We ran DFT (r2SCAN) on Al2Au8Cu3 (Cmmm) and found that its mean interband ε2 from 800 to 2500 nm is 35.
We ran DFT (r2SCAN) on AlC2Ta3 (P6_3/mmc) and found that its mean interband ε2 from 800 to 2500 nm is 29.
When As4HfSc2Zr (P2/m) is calculated with DFT (r2SCAN), the mean interband ε2 from 800 to 2500 nm is 8.2.
When Ni9Sc2W (P4/mmm) is calculated with DFT (r2SCAN), the mean interband ε2 from 800 to 2500 nm is 37.
We ran DFT (r2SCAN) on AuGa2Sc4Zn (R-3m) and found that its mean interband ε2 from 800 to 2500 nm is 25.
We ran DFT (r2SCAN) on Pt3Rh4Zn (C2/m) and found that its mean interband ε2 from 800 to 2500 nm is 102.
When B6FeLu2 (Pbam) is calculated with DFT (r2SCAN), the mean interband ε2 from 800 to 2500 nm is 17.
We ran DFT (r2SCAN) on Ca5Ge2P (Pbam) and found that its mean interband ε2 from 800 to 2500 nm is 1.9.
We ran DFT (r2SCAN) on InMgPd4 (Cmmm) and found that its mean interband ε2 from 800 to 2500 nm is 20.
When CaSn2Y (Pmc2_1) is calculated with DFT (r2SCAN), the mean interband ε2 from 800 to 2500 nm is 16.
When hexagonal Fe3Ge is calculated with DFT (r2SCAN), the mean interband ε2 from 800 to 2500 nm is 33.
When Nb6Al7 (R-3m) is calculated with DFT (r2SCAN), the mean interband ε2 from 800 to 2500 nm is 42.
We ran r²SCAN+rVV10 on Bi2MgSc (R3m) and found that its mean interband ε2 from 800 to 2500 nm is 9.6.
We ran DFT (r2SCAN) on CaPd12 (P6/mmm) and found that its mean interband ε2 from 800 to 2500 nm is 43.
When ThRh2Si2 (I4/mmm) is calculated with DFT (r2SCAN), the mean interband ε2 from 800 to 2500 nm is 31.
We ran DFT (r2SCAN) on Ca6O8Sb (Fm-3m) and found that its mean interband ε2 from 800 to 2500 nm is 0.00.
When Mg8IrBi2 (C2/m) is calculated with DFT (r2SCAN), the mean interband ε2 from 800 to 2500 nm is 24.
We ran DFT (r2SCAN) on MoRh2Zn (P4/mmm) and found that its mean interband ε2 from 800 to 2500 nm is 36.
When ZrNb2Al5 (I4/mmm) is calculated with DFT (r2SCAN), the mean interband ε2 from 800 to 2500 nm is 34.
We ran DFT (r2SCAN) on La2SiP4 (P21/m) and found that its mean interband ε2 from 800 to 2500 nm is 5.5.
When Sc6SiAs2S3 (C2/m) is calculated with DFT (r2SCAN), the mean interband ε2 from 800 to 2500 nm is 4.6.
We ran DFT (r2SCAN) on Ca2RuSi2 (C2/m) and found that its mean interband ε2 from 800 to 2500 nm is 18.
We ran DFT (r2SCAN) on AlNaSi (P4/nmm) and found that its mean interband ε2 from 800 to 2500 nm is 2.1.
When TaW2 (I4/mmm) is calculated with DFT (r2SCAN), the mean interband ε2 from 800 to 2500 nm is 35.
When MoN8Ti7 (Fm-3m) is calculated with DFT (r2SCAN), the mean interband ε2 from 800 to 2500 nm is 51.
When Sm2Zn17 (R-3m) is calculated with DFT (r2SCAN), the mean interband ε2 from 800 to 2500 nm is 46.
We ran DFT (r2SCAN) on Al4NiZr (Cmcm) and found that its mean interband ε2 from 800 to 2500 nm is 41.
When BaNi (P6_3/mmc) is calculated with r²SCAN+rVV10, the mean interband ε2 from 800 to 2500 nm is 21.
When Cu2Ge3Sr3 (Cmcm) is calculated with DFT (r2SCAN), the mean interband ε2 from 800 to 2500 nm is 15.
We ran DFT (r2SCAN) on Ag4Se2S (C2/m) and found that its mean interband ε2 from 800 to 2500 nm is 6.0.
We ran DFT (r2SCAN) on Pd4Cu2Au3 (C2/m) and found that its mean interband ε2 from 800 to 2500 nm is 36.
We ran DFT (r2SCAN) on Ag2Au6Sn (C2/m) and found that its mean interband ε2 from 800 to 2500 nm is 40.